At the HSE06 level, a Si dangling bond (backed by two N and one O) with Sb in place of the Si near the interface of Si4O5N2 on Si(001) (4.1 Å into the amorphous Si4O5N2 from interface 1) (remark: one site in one model; shallow levels aren't counted) shows a stable charge q for EV ≤ EF ≤ EC of Si of 0.00 e.
At the HISS level, a Si dangling bond (backed by two Si and one O) with added F near the interface of Hf0.5Zr0.5O2/SiO2 on Si(001) (0.5 Å into the Si from interface 4, the lower (001) face of Si against SiO2) (remark: one site in one model; shallow levels aren't counted; a lower structure may be missing) shows a stable charge q for EV ≤ EF ≤ EC of Si of 0.00 e.
At the HSE06 level, a Si dangling bond (backed by three Si, a centre of the Pb family) with P in place of the Si near the interface of Si2N2O on Si(001) (0.9 Å into the Si from interface 1) (remark: one site in one model; shallow levels aren't counted) shows a stable charge q for EV ≤ EF ≤ EC of Si of 0.00 e.
At the HISS level, a regular Hf atom (as a self-trapping site) near the interface of La-doped HfO2/SiO2 on Si(001) (amorphous HfO₂ side of the first SiO₂/HfO₂ boundary, interface 2, depth 3.9 Å, site coordinated to 5 O) (remark: one site in one model; shallow levels aren't counted) shows a stable charge q for EV ≤ EF ≤ EC of Si of 0.00 e.
According to HSE06, interstitial O near the interface of SiO2 on Si(001) (2.8 Å into the Si from interface 1, bonded to 2 Si at charge 0) (remark: one site in one model; shallow levels aren't counted) has a stable charge q for EV ≤ EF ≤ EC of Si of 0.00 e.
According to r2SCAN, interstitial O near the interface of HfO2 on Si(001) (0.7 Å into the Si from interface 1, the upper (001) face of Si against HfO2, bonded to 2 Si at charge 0, bonded to 1 Hf + 2 Si at charge -2) (remark: one site in one model; shallow levels aren't counted) has a stable charge q for EV ≤ EF ≤ EC of Si of 0.00 e.
According to r2SCAN, an N vacancy with added O near the interface of Si3N4 on Si(001) (0.3 Å into the amorphous Si3N4 from interface 1) (remark: one site in one model; shallow levels aren't counted; the defect moves or rebonds away from this site; includes a wider rearrangement of the stack; its depth differs with its charge) has a stable charge q for EV ≤ EF ≤ EC of Si of 1 e.
At the HISS level, the O interstitial near the interfaces of a ZrO₂/SiO₂/Si(001) gate stack (2.4 Å into the amorphous SiO2 from interface 3, the second interface of SiO2 with ZrO2, bonded to 2 Si at charge 0, bonded to 2 Si at charge -2) (remark: one site in one model; shallow levels aren't counted) shows a stable charge q for EV ≤ EF ≤ EC of Si of -2 e.